First-principles data

Compound; Symmetry; Method; Formation energy [eV atom⁻¹]; experiment
CsLaMgTe3; Cmcm; HSE06; -1.5; -
LiBa24N8F23; Cm; r2SCANh; -2.8; -
CaY2HfCON2; P4/nmm; r2SCAN; -2.0; -
Na16Si7O20(O2)2; P1; HSE06; -2.2; -
HfZr3O8; P-1; r2SCAN; -3.8; -
MgGa2Te4; I-4; r2SCAN; -0.6; -
KScO2; I-42d; HSE06; -2.8; -
CuAlTe2; I-42d; PBEsol; -0.3; -
Pt2FeAl; I4/mmm; r2SCAN; -0.7; -
SrYCu4; C2/m; r2SCAN; -0.1; -
MoIr; P4/mmm; r2SCAN; -0.3; -
NiTe2O5; C2/c; r2SCAN+U; -1.2; -
SnGeTe2; Pm; r2SCAN+rVV10; -0.1; -
MnP-type vanadium monosulfide; -; BEEF-vdW; -0.9; VS (phase not stated): formation enthalpy = -45 kcal/mol (298 K)
ordered Mg0.2Cd0.8O; I4/m; r2SCAN; -1.6; -
Hf4CdGaBi2N2; P63/mmc; r2SCAN; -0.8; -
W12Po2Se11S11; P31m; r2SCAN+D4; -0.7; -
w-BN; P63mc; HSEsol; -1.4; formation enthalpy = -262 kJ/mol (w-BN (wurtzitic), 298 K, derived from measured w-BN to h-BN transformation enthalpy, differential scanning calorimetry)
Mn3Ni2Si; Fd-3m; r2SCAN; -0.4; -
Hf3Mo5Si4; Pm; r2SCAN; -0.6; -
LiAl7V5S16; P1; r2SCAN+rVV10; -1.3; -
barium aluminum tantalate; Fm-3m; HSEsol; -3.2; -
AgSc(SeO4)2; C2/m; r2SCAN; -1.3; -
Pr2Pt6Ga; P63/mmc; r2SCAN; -0.9; -
Ti5Al3N3; P3m1; r2SCAN+rVV10; -1.3; -
tellurium dioxide; P212121; r2SCAN+rVV10; -1.1; TeO2 (P41212): formation enthalpy = -77.1 kcal/mol (298 K)
MgBe3Po2Te2; P3m1; r2SCAN+rVV10; -0.4; -
Li2BeC6H3; P-3c1; r2SCAN+rVV10; -0.1; -
RhCu12Ga3; P4/mmm; r2SCAN; -0.1; -
niobium digermanide; Fddd; r2SCAN; -0.3; NbGe2 (P6222): formation enthalpy = -20.8 kcal/mol (298 K)
ScIr3Sn2; P-6m2; r2SCAN; -0.4; -
BaCa2H6; P4/nmm; r2SCAN; -0.6; -